Formula, Symmetry, Case, Method, Remark, Result
wurtzite GaN, P63mc, "interstitial Ru, net spin 0 μB at charge +2 and 1 μB at charge +1", DFT (r2SCAN), "one charge is never the lowest (negative U); from an extrapolated curve; such barriers missed their lab check, and real ones can be far lower", classical capture barrier from the configuration-coordinate curves (electron capture at charge +2) 0.07 eV; Marcus capture barrier (electron capture at charge +2) 0.08 eV; Marcus capture barrier (hole capture at charge +1) 0.42 eV
diamond cubic Si, "Fd-3m, #227", "Ir at an interstitial site (Ir_i), overall spin moment 0 μB when the defect charge is +1, 1 μB when it is 0", hybrid DFT (HSE06), "the spin is unsure; from an extrapolated curve; such barriers missed their lab check, and real ones can be far lower", classical capture barrier from the configuration-coordinate curves (hole capture at charge 0) 0.08 eV